First-principles data

EAM (force field) predicts that TaMo7 [P4/mmm] has a shear modulus (Hill average) of 116.8 GPa, a Young's modulus (Hill average) of 304.7 GPa, an elastic constant C11 of 412.9 GPa, an elastic constant C12 of 191.1 GPa, an elastic constant C13 of 174.2 GPa and an elastic constant C33 of 424.3 GPa.

DFT (PBEsol) predicts that the rubidium manganese chloride Rb3MnCl5 [I4/mcm] has a shear modulus (Hill average) of 7.91 GPa, a Young's modulus (Hill average) of 20.00 GPa, an elastic constant C11 of 20.45 GPa, an elastic constant C12 of 8.36 GPa, an elastic constant C13 of 11.84 GPa and an elastic constant C33 of 23.58 GPa.

SevenNet-0 (machine-learned potential) predicts that the lithium gallium selenide LiGaSe2 [P-4m2] has a shear modulus (Hill average) of 15.69 GPa, a Young's modulus (Hill average) of 40.77 GPa, an elastic constant C11 of 68.31 GPa, an elastic constant C12 of 12.54 GPa, an elastic constant C13 of 24.43 GPa and an elastic constant C33 of 46.70 GPa.

PET-OMat-S (machine-learned potential) predicts that IrCuO4 [I41md] has a shear modulus (Hill average) of 58.37 GPa, a Young's modulus (Hill average) of 158.4 GPa, an elastic constant C11 of 352.5 GPa, an elastic constant C12 of 61.63 GPa, an elastic constant C13 of 134.4 GPa and an elastic constant C33 of 294.5 GPa.

SevenNet-0 (machine-learned potential) gives Al2Ga2B3N7 [Imm2] a shear modulus (Hill average) of 145.1 GPa, a Young's modulus (Hill average) of 365.9 GPa, a Poisson's ratio (Hill average) of 0.260, a Vickers hardness (empirical estimate) of 21.92 GPa, a longitudinal speed of sound in a polycrystal of 10.07 km/s and a transverse speed of sound in a polycrystal of 5.731 km/s.

PET-OMat-S (machine-learned potential) predicts that Sc3GeN [Pm-3m] has a shear modulus (Hill average) of 69.22 GPa, a Young's modulus (Hill average) of 170.8 GPa, an elastic constant C11 of 226.3 GPa, an elastic constant C12 of 47.33 GPa, an elastic constant C44 of 58.23 GPa and a Poisson's ratio (Hill average) of 0.234.

PET-OMat-S (machine-learned potential) predicts that V3Si5C8 [P3m1] has a shear modulus (Hill average) of 95.73 GPa, a Young's modulus (Hill average) of 246.9 GPa, an elastic constant C11 of 370.0 GPa, an elastic constant C12 of 105.2 GPa, an elastic constant C13 of 110.4 GPa and an elastic constant C33 of 367.8 GPa.

MACE-MPA-0 (machine-learned potential) gives the barium thallium oxide BaTlO3 [Pm-3m] a shear modulus (Hill average) of 33.54 GPa, a Young's modulus (Hill average) of 87.73 GPa, an elastic constant C11 of 132.0 GPa, an elastic constant C12 of 48.23 GPa, an elastic constant C44 of 28.90 GPa and a Poisson's ratio (Hill average) of 0.308.

MACE-MPA-0 (machine-learned potential) predicts that the sodium thorium arsenide Na2ThAs2 [P-3m1] (fixed Na2ThP2 cell) has a shear modulus (Hill average) of 25.19 GPa, a Young's modulus (Hill average) of 66.77 GPa, an elastic constant C11 of 102.7 GPa, an elastic constant C12 of 50.17 GPa, an elastic constant C13 of 48.33 GPa and an elastic constant C33 of 80.36 GPa.

optB88-vdW gives HgCl2 [R-3m] (on the lattice of CdCl2) a shear modulus (Hill average) of 10.20 GPa, a Young's modulus (Hill average) of 27.54 GPa, an elastic constant C11 of 56.51 GPa, an elastic constant C12 of 29.11 GPa and an elastic constant C13 of 19.69 GPa.

PET-MAD-S 1.6 (machine-learned potential) predicts that Pb2GeSi [R3m] has a shear modulus (Hill average) of 14.73 GPa, a Young's modulus (Hill average) of 39.79 GPa, an elastic constant C11 of 64.76 GPa, an elastic constant C12 of 29.20 GPa, an elastic constant C13 of 39.35 GPa and an elastic constant C33 of 55.87 GPa.

MACE-MPA-0 (machine-learned potential) gives ZnCu2SiS4 [Ama2] a shear modulus (Hill average) of 32.42 GPa, a Young's modulus (Hill average) of 85.22 GPa, a Poisson's ratio (Hill average) of 0.314, a longitudinal speed of sound in a polycrystal of 5.519 km/s, a transverse speed of sound in a polycrystal of 2.873 km/s and an elastic Debye temperature of 362.3 K.

PET-MAD-S 1.6 (machine-learned potential) predicts that the magnesium silver aluminum sulfide Mg2AgAlS4 [Aem2] has a shear modulus (Hill average) of 19.63 GPa, a Young's modulus (Hill average) of 53.28 GPa, a highest zone-centre vibration of the computed cell of 463.2 cm⁻¹, an energy relative to the I-42m order of 25.80 meV/atom, a Poisson's ratio (Hill average) of 0.357 and a longitudinal speed of sound in a polycrystal of 5.488 km/s.

PET-MAD-S 1.6 (machine-learned potential) gives SrAg2GeS3Se [P2] a shear modulus (Hill average) of 15.38 GPa, a Young's modulus (Hill average) of 40.98 GPa, a highest zone-centre vibration of the computed cell of 373.6 cm⁻¹, an energy relative to the P1 order of 1.603 meV/atom, a Poisson's ratio (Hill average) of 0.333 and a longitudinal speed of sound in a polycrystal of 3.542 km/s.

PET-OMAD-S (machine-learned potential) predicts that the Ti-Pt-Pb compound TiPtPb [F-43m] (fixed HfPtPb cell) has a shear modulus (Hill average) of 38.44 GPa, a Young's modulus (Hill average) of 101.6 GPa, an elastic constant C11 of 137.6 GPa, an elastic constant C12 of 73.16 GPa, an elastic constant C44 of 43.25 GPa and a Poisson's ratio (Hill average) of 0.321.

MACE-MPA-0 (machine-learned potential) gives the Ni-Co-Al compound Ni2CoAl3 [P4/mmm] a shear modulus (Hill average) of 83.01 GPa, a Young's modulus (Hill average) of 215.2 GPa, an elastic constant C11 of 242.1 GPa, an elastic constant C12 of 145.4 GPa, an elastic constant C13 of 144.7 GPa and an elastic constant C33 of 232.1 GPa.